r²SCAN gives a substitutional bismuth impurity at the tungsten site in alpha-WO3 [P4/nmm] (25% Bi) a lattice constant a of 5.464 Å and a mean distance from the doped site to its 6 nearest neighbours of 2.042 Å.